Relaxed structures from a DFT study of interstitial Ni at the P core of the Lomer edge dislocation in GaP (F-43m)

They can include metastable forms and reference structures, such as a clean host or a free molecule. Learned potentials proposed many of the starting structures, and made any amorphous part.

The defect in the dipole's cell (Ga280NiP280), relaxed in r2SCAN:
561
Lattice="19.1433 -19.3605 -1.9294 19.1434 19.3605 1.9258 0 0 15.4207" pbc="T T T"
Ga 1.498 -0.7 -0.054
Ga 19.23 -17.16 -0.002
P 17.36 -15.854 -0.002
P 21.24 -15.852 -0.002
Ga 19.658 -11.766 -0.002
Ga 23.5 -11.792 -0.002
Ga 15.909 -11.667 -0.001
Ga 12.148 -11.506 -0.001
P 21.595 -10.383 -0.002
P 25.498 -10.449 -0.003
P 10.208 -10.254 -0.001
P 14.078 -10.258 -0.001
P 17.821 -10.333 -0.002
Ga 8.292 -6.412 0
Ga 12.117 -6.411 -0.001
Ga 15.87 -6.308 -0.002
Ga 19.591 -6.219 -0.002
Ga 23.449 -6.206 -0.003
Ga 27.378 -6.126 -0.003
Ga 31.318 -6.133 -0.004
P 10.204 -5.158 -0.001
P 6.455 -5.022 0
P 13.953 -5.022 -0.001
P 17.656 -4.838 -0.002
P 21.468 -4.826 -0.002
P 25.354 -4.77 -0.003
P 33.338 -4.782 -0.004
P 29.349 -4.659 -0.003
Ga 8.998 -1.187 -0.001
Ga 11.418 -1.189 -0.001
Ga 5.332 -0.781 -0.008
Ga 15.089 -0.79 -0.002
Ga 18.945 -0.714 -0.002
Ga 22.83 -0.669 -0.002
Ga 35.845 -0.693 -0.023
Ga 26.782 -0.575 -0.002
Ga 31.911 -0.581 -0.002
Ga 17.585 -14.5 1.931
Ga 21.42 -14.516 1.938
P 23.425 -13.181 1.931
P 19.546 -13.131 1.928
P 15.837 -12.989 1.928
Ga 10.207 -8.962 1.927
Ga 14.067 -8.965 1.926
Ga 17.823 -8.993 1.926
Ga 21.598 -8.994 1.926
Ga 25.486 -9.02 1.926
P 8.272 -7.703 1.927
P 12.14 -7.702 1.926
P 15.946 -7.623 1.926
P 19.689 -7.588 1.926
P 23.531 -7.61 1.925
P 27.418 -7.562 1.925
Ga 10.205 -3.879 1.927
Ga 6.574 -3.712 1.927
Ga 13.836 -3.714 1.926
Ga 17.463 -3.481 1.926
Ga 21.284 -3.451 1.925
Ga 25.222 -3.371 1.925
Ga 33.473 -3.382 1.925
Ga 29.349 -3.226 1.925
P 8.449 -2.425 1.926
P 11.962 -2.427 1.927
P 4.923 -2.111 1.927
P 15.495 -2.127 1.926
P 19.283 -2.064 1.926
P 23.143 -2.032 1.925
P 35.547 -2.05 1.924
P 27.151 -1.928 1.925
P 31.543 -1.936 1.925
Ni 0.2 -0.116 1.926
Ga 7.865 1.837 1.927
Ga 12.557 1.831 1.926
Ga 3.889 2.016 1.927
Ga 16.53 2.012 1.926
Ga 20.39 2.058 1.926
Ga 24.177 2.119 1.926
Ga 34.535 2.1 1.924
Ga 27.703 2.577 1.925
Ga 31.007 2.571 1.925
P 10.21 2.986 1.927
P 5.994 3.334 1.927
P 14.426 3.329 1.926
P 18.375 3.439 1.926
P 22.195 3.491 1.926
P 25.759 3.771 1.925
P 32.956 3.764 1.925
P 29.357 4.119 1.925
Ga 8.271 7.417 1.927
Ga 12.146 7.412 1.926
Ga 16.066 7.551 1.926
Ga 19.904 7.586 1.926
Ga 23.651 7.689 1.925
Ga 27.414 7.854 1.925
P 10.209 8.881 1.927
P 14.065 8.898 1.926
P 17.966 8.968 1.926
P 21.739 9.022 1.925
P 25.482 9.099 1.925
Ga 23.684 13.049 1.924
Ga 16.096 13.134 1.921
Ga 19.963 13.133 1.926
P 18.073 14.509 1.918
P 21.897 14.519 1.927
P 18.721 -18.641 1.967
Ga 19.194 -17.285 3.868
P 17.373 -15.868 3.854
P 21.203 -15.906 3.85
Ga 19.656 -11.765 3.856
Ga 23.5 -11.792 3.859
Ga 15.907 -11.665 3.856
Ga 12.147 -11.506 3.853
P 21.594 -10.383 3.854
P 25.498 -10.449 3.856
P 10.208 -10.254 3.854
P 14.076 -10.257 3.854
P 17.819 -10.332 3.855
Ga 8.292 -6.412 3.854
Ga 12.117 -6.411 3.854
Ga 15.87 -6.307 3.854
Ga 19.591 -6.219 3.853
Ga 23.449 -6.206 3.853
Ga 27.378 -6.125 3.853
Ga 31.318 -6.133 3.853
P 10.204 -5.158 3.854
P 6.455 -5.022 3.854
P 13.953 -5.022 3.854
P 17.656 -4.838 3.853
P 21.468 -4.825 3.853
P 25.354 -4.769 3.853
P 33.338 -4.782 3.853
P 29.349 -4.658 3.853
Ga 8.997 -1.188 3.855
Ga 11.418 -1.188 3.854
Ga 5.332 -0.781 3.862
Ga 15.089 -0.79 3.853
Ga 1.498 -0.701 3.908
Ga 18.945 -0.714 3.853
Ga 22.83 -0.669 3.853
Ga 35.845 -0.693 3.871
Ga 26.782 -0.575 3.852
Ga 31.911 -0.581 3.851
P 7.432 0.521 3.855
P 12.988 0.515 3.854
P 3.532 0.681 3.869
P 16.895 0.666 3.853
P 20.77 0.713 3.853
P 24.657 0.785 3.853
P 34.034 0.777 3.853
P 28.229 1.296 3.852
P 30.469 1.292 3.852
Ga 10.21 4.451 3.854
Ga 6.158 4.719 3.855
Ga 14.265 4.712 3.854
Ga 18.163 4.806 3.854
Ga 21.977 4.851 3.853
Ga 25.661 5.093 3.853
Ga 33.047 5.091 3.851
Ga 29.354 5.367 3.852
P 8.252 5.972 3.854
P 12.168 5.967 3.854
P 16.153 6.156 3.854
P 20.017 6.219 3.853
P 23.723 6.365 3.853
P 27.421 6.571 3.852
P 31.288 6.571 3.852
Ga 10.206 10.325 3.854
Ga 14.07 10.328 3.854
Ga 17.958 10.357 3.854
Ga 21.735 10.362 3.853
Ga 25.49 10.393 3.853
P 16.022 11.737 3.854
P 23.61 11.734 3.853
P 12.138 11.791 3.854
P 19.866 11.765 3.853
Ga 18.248 15.861 3.854
Ga 22.121 15.881 3.853
P 20.247 17.225 3.854
P 18.787 -18.648 5.782
Ga 17.583 -14.505 5.781
Ga 21.399 -14.545 5.784
P 23.41 -13.195 5.782
P 19.543 -13.136 5.781
P 15.837 -12.992 5.782
Ga 10.207 -8.963 5.781
Ga 14.066 -8.964 5.782
Ga 17.822 -8.993 5.782
Ga 21.598 -8.993 5.781
Ga 25.486 -9.019 5.782
P 8.272 -7.703 5.781
P 12.14 -7.701 5.782
P 15.946 -7.622 5.782
P 19.689 -7.587 5.781
P 23.531 -7.609 5.781
P 27.419 -7.561 5.781
Ga 10.204 -3.879 5.782
Ga 6.574 -3.714 5.782
Ga 13.836 -3.714 5.782
Ga 17.463 -3.481 5.781
Ga 21.284 -3.45 5.78
Ga 25.223 -3.371 5.78
Ga 33.466 -3.389 5.785
Ga 29.349 -3.226 5.78
P 8.448 -2.426 5.782
P 11.961 -2.427 5.782
P 4.914 -2.127 5.782
P 15.495 -2.127 5.781
P 19.283 -2.064 5.781
P 35.537 -2.053 5.792
P 23.144 -2.032 5.78
P 27.152 -1.927 5.78
P 31.545 -1.933 5.781
Ga 7.865 1.835 5.784
Ga 12.557 1.831 5.782
Ga 3.904 2.024 5.792
Ga 16.53 2.012 5.781
Ga 20.39 2.058 5.781
Ga 24.176 2.118 5.781
Ga 34.533 2.115 5.776
Ga 27.703 2.576 5.78
Ga 31.005 2.573 5.779
P 10.209 2.985 5.782
P 6 3.339 5.785
P 14.426 3.329 5.782
P 18.375 3.439 5.781
P 22.194 3.491 5.781
P 25.759 3.771 5.781
P 32.949 3.769 5.779
P 29.355 4.12 5.78
Ga 8.27 7.417 5.783
Ga 12.146 7.412 5.782
Ga 16.066 7.551 5.782
Ga 19.903 7.586 5.781
Ga 23.651 7.689 5.78
Ga 27.414 7.854 5.78
P 10.208 8.881 5.782
P 14.065 8.898 5.782
P 17.965 8.968 5.782
P 21.739 9.022 5.781
P 25.482 9.099 5.78
Ga 23.684 13.049 5.781
Ga 16.096 13.134 5.787
Ga 19.963 13.134 5.781
P 18.073 14.508 5.79
P 21.897 14.519 5.779
Ga 19.169 -17.302 7.708
P 17.367 -15.866 7.708
P 21.185 -15.917 7.708
Ga 19.656 -11.768 7.708
Ga 23.495 -11.799 7.708
Ga 15.907 -11.667 7.709
Ga 12.147 -11.506 7.709
P 25.494 -10.453 7.708
P 21.593 -10.384 7.708
P 10.208 -10.254 7.709
P 14.076 -10.258 7.709
P 17.82 -10.333 7.709
Ga 8.294 -6.413 7.71
Ga 12.117 -6.411 7.709
Ga 15.87 -6.307 7.709
Ga 19.591 -6.218 7.708
Ga 23.449 -6.205 7.708
Ga 27.379 -6.125 7.708
Ga 31.319 -6.134 7.71
P 10.205 -5.158 7.709
P 6.458 -5.023 7.709
P 13.953 -5.021 7.709
P 17.656 -4.838 7.708
P 21.468 -4.825 7.708
P 25.355 -4.769 7.708
P 33.34 -4.782 7.712
P 29.35 -4.658 7.708
Ga 8.995 -1.187 7.709
Ga 11.416 -1.188 7.71
Ga 5.322 -0.789 7.71
Ga 15.089 -0.79 7.709
Ga 1.466 -0.715 7.713
Ga 18.945 -0.714 7.708
Ga 22.831 -0.669 7.708
Ga 35.868 -0.675 7.707
Ga 26.783 -0.575 7.708
Ga 31.92 -0.578 7.707
P 7.424 0.517 7.709
P 12.988 0.515 7.709
P 3.519 0.669 7.711
P 16.895 0.666 7.708
P 20.771 0.713 7.708
P 24.658 0.785 7.708
P 34.046 0.785 7.706
P 28.233 1.294 7.707
P 30.473 1.293 7.707
Ga 10.208 4.451 7.71
Ga 6.155 4.72 7.713
Ga 14.264 4.712 7.709
Ga 18.163 4.805 7.709
Ga 21.977 4.851 7.708
Ga 25.661 5.093 7.708
Ga 33.045 5.093 7.707
Ga 29.353 5.367 7.707
P 8.25 5.972 7.711
P 12.167 5.967 7.71
P 16.153 6.155 7.709
P 20.017 6.218 7.709
P 23.723 6.365 7.708
P 27.42 6.571 7.708
P 31.286 6.572 7.707
Ga 10.206 10.325 7.71
Ga 14.07 10.327 7.712
Ga 17.96 10.357 7.71
Ga 21.736 10.361 7.709
Ga 25.491 10.392 7.708
P 16.022 11.735 7.714
P 23.611 11.733 7.709
P 12.138 11.791 7.71
P 19.869 11.765 7.709
Ga 18.258 15.897 7.706
Ga 22.09 15.874 7.707
P 20.265 17.287 7.715
P 18.787 -18.648 9.635
Ga 17.583 -14.505 9.636
Ga 21.399 -14.545 9.632
P 23.409 -13.195 9.634
P 19.543 -13.136 9.635
P 15.836 -12.992 9.636
Ga 10.207 -8.963 9.637
Ga 14.067 -8.964 9.636
Ga 17.822 -8.993 9.635
Ga 21.598 -8.993 9.635
Ga 25.486 -9.02 9.633
P 8.273 -7.703 9.637
P 12.14 -7.701 9.637
P 15.946 -7.622 9.636
P 19.689 -7.587 9.635
P 23.531 -7.61 9.635
P 27.419 -7.562 9.634
Ga 10.205 -3.879 9.637
Ga 6.576 -3.714 9.637
Ga 13.836 -3.714 9.637
Ga 17.463 -3.481 9.636
Ga 21.284 -3.45 9.636
Ga 25.223 -3.371 9.635
Ga 33.476 -3.379 9.635
Ga 29.351 -3.226 9.635
P 8.45 -2.426 9.637
P 11.962 -2.427 9.637
P 4.916 -2.128 9.638
P 15.495 -2.127 9.636
P 19.284 -2.064 9.636
P 23.144 -2.032 9.636
P 35.556 -2.037 9.635
P 27.153 -1.928 9.635
P 31.55 -1.93 9.635
Ga 7.858 1.833 9.637
Ga 12.556 1.831 9.637
Ga 3.886 2.015 9.638
Ga 16.53 2.012 9.636
Ga 20.39 2.058 9.636
Ga 24.176 2.118 9.636
Ga 34.53 2.119 9.634
Ga 27.703 2.574 9.635
Ga 31.003 2.574 9.635
P 10.206 2.984 9.637
P 5.99 3.333 9.637
P 14.425 3.328 9.637
P 18.375 3.439 9.636
P 22.194 3.491 9.636
P 25.76 3.77 9.635
P 32.946 3.771 9.635
P 29.353 4.12 9.635
Ga 8.27 7.418 9.637
Ga 12.145 7.411 9.638
Ga 16.066 7.551 9.637
Ga 19.904 7.585 9.636
Ga 23.651 7.689 9.636
Ga 27.414 7.854 9.635
P 10.208 8.88 9.637
P 14.065 8.896 9.638
P 17.966 8.967 9.637
P 21.739 9.021 9.636
P 25.482 9.099 9.636
Ga 23.687 13.049 9.636
Ga 16.106 13.145 9.638
Ga 19.966 13.135 9.637
P 18.088 14.527 9.638
P 21.9 14.518 9.637
Ga 19.194 -17.284 11.548
P 17.373 -15.868 11.563
P 21.203 -15.906 11.566
Ga 19.656 -11.765 11.561
Ga 23.5 -11.792 11.556
Ga 15.907 -11.665 11.562
Ga 12.147 -11.506 11.565
P 21.594 -10.383 11.561
P 25.497 -10.449 11.56
P 10.208 -10.254 11.565
P 14.076 -10.257 11.563
P 17.82 -10.332 11.563
Ga 8.294 -6.413 11.565
Ga 12.118 -6.412 11.565
Ga 15.87 -6.307 11.564
Ga 19.591 -6.219 11.563
Ga 23.449 -6.206 11.563
Ga 27.379 -6.126 11.562
Ga 31.319 -6.135 11.561
P 10.205 -5.158 11.565
P 6.458 -5.023 11.565
P 13.954 -5.022 11.564
P 17.656 -4.838 11.564
P 21.468 -4.825 11.563
P 25.355 -4.769 11.563
P 33.34 -4.782 11.558
P 29.35 -4.659 11.562
Ga 8.995 -1.187 11.564
Ga 11.417 -1.188 11.565
Ga 5.323 -0.789 11.565
Ga 15.089 -0.79 11.564
Ga 1.466 -0.715 11.563
Ga 18.945 -0.714 11.564
Ga 22.831 -0.669 11.563
Ga 35.868 -0.675 11.562
Ga 26.783 -0.575 11.563
Ga 31.92 -0.578 11.563
P 7.424 0.517 11.565
P 12.988 0.515 11.564
P 3.519 0.669 11.565
P 16.895 0.666 11.564
P 20.771 0.712 11.564
P 24.658 0.785 11.564
P 34.046 0.785 11.562
P 28.233 1.294 11.563
P 30.473 1.294 11.563
Ga 10.208 4.45 11.564
Ga 6.155 4.72 11.562
Ga 14.264 4.711 11.564
Ga 18.163 4.805 11.564
Ga 21.977 4.851 11.564
Ga 25.661 5.092 11.563
Ga 33.045 5.093 11.563
Ga 29.353 5.367 11.563
P 8.25 5.972 11.563
P 12.167 5.966 11.564
P 16.153 6.155 11.564
P 20.017 6.218 11.564
P 23.723 6.364 11.563
P 27.42 6.571 11.563
P 31.286 6.572 11.563
Ga 10.206 10.323 11.565
Ga 14.073 10.329 11.564
Ga 17.961 10.357 11.564
Ga 21.736 10.362 11.563
Ga 25.491 10.392 11.563
P 16.027 11.74 11.564
P 23.612 11.734 11.563
P 12.138 11.789 11.565
P 19.868 11.766 11.564
Ga 18.271 15.904 11.564
Ga 22.093 15.875 11.564
P 20.273 17.292 11.564
P 18.72 -18.64 13.449
Ga 17.585 -14.5 13.486
Ga 21.42 -14.516 13.478
P 23.425 -13.181 13.485
P 19.546 -13.131 13.488
P 15.837 -12.989 13.489
Ga 10.207 -8.962 13.493
Ga 14.067 -8.965 13.492
Ga 17.823 -8.993 13.491
Ga 21.598 -8.994 13.49
Ga 25.486 -9.02 13.489
P 8.272 -7.703 13.493
P 12.14 -7.702 13.492
P 15.946 -7.623 13.492
P 19.689 -7.588 13.491
P 23.531 -7.61 13.49
P 27.419 -7.562 13.49
Ga 10.205 -3.879 13.492
Ga 6.575 -3.714 13.492
Ga 13.836 -3.714 13.492
Ga 17.463 -3.481 13.491
Ga 21.284 -3.451 13.491
Ga 25.223 -3.371 13.491
Ga 33.466 -3.389 13.485
Ga 29.349 -3.226 13.49
P 8.449 -2.425 13.492
P 11.962 -2.427 13.492
P 4.914 -2.127 13.493
P 15.495 -2.127 13.491
P 19.284 -2.064 13.491
P 35.537 -2.053 13.477
P 23.144 -2.032 13.491
P 27.152 -1.928 13.491
P 31.545 -1.933 13.489
Ga 7.865 1.835 13.49
Ga 12.557 1.831 13.492
Ga 3.904 2.024 13.484
Ga 16.53 2.012 13.491
Ga 20.39 2.058 13.491
Ga 24.176 2.118 13.491
Ga 34.533 2.115 13.492
Ga 27.703 2.576 13.49
Ga 31.005 2.573 13.492
P 10.209 2.985 13.492
P 6 3.339 13.489
P 14.426 3.328 13.492
P 18.375 3.439 13.492
P 22.195 3.491 13.491
P 25.759 3.771 13.49
P 32.949 3.769 13.491
P 29.355 4.12 13.491
Ga 8.27 7.416 13.491
Ga 12.146 7.411 13.491
Ga 16.066 7.551 13.492
Ga 19.904 7.585 13.491
Ga 23.652 7.689 13.49
Ga 27.414 7.854 13.491
P 10.208 8.88 13.492
P 14.065 8.896 13.49
P 17.966 8.967 13.492
P 21.739 9.021 13.49
P 25.482 9.099 13.491
Ga 23.687 13.049 13.491
Ga 16.106 13.144 13.491
Ga 19.966 13.135 13.491
P 18.088 14.527 13.49
P 21.9 14.518 13.491
P 7.432 0.521 15.419
P 12.988 0.515 15.419
P 3.533 0.682 15.407
P 16.895 0.666 15.419
P 20.77 0.713 15.419
P 24.657 0.785 15.419
P 34.034 0.777 15.415
P 28.229 1.296 15.418
P 30.469 1.291 15.418
Ga 10.21 4.451 15.419
Ga 6.158 4.719 15.42
Ga 14.265 4.712 15.419
Ga 18.163 4.805 15.419
Ga 21.977 4.851 15.419
Ga 25.661 5.093 15.418
Ga 33.047 5.091 15.419
Ga 29.354 5.367 15.418
P 8.252 5.972 15.42
P 12.168 5.967 15.419
P 16.153 6.155 15.419
P 20.017 6.218 15.419
P 23.723 6.365 15.418
P 27.421 6.571 15.418
P 31.288 6.571 15.418
Ga 10.206 10.324 15.419
Ga 14.07 10.327 15.417
Ga 17.96 10.357 15.419
Ga 21.736 10.361 15.418
Ga 25.491 10.392 15.418
P 16.023 11.735 15.415
P 23.611 11.733 15.418
P 12.138 11.791 15.419
P 19.869 11.765 15.418
Ga 18.258 15.897 15.422
Ga 22.09 15.874 15.42
P 20.265 17.287 15.412
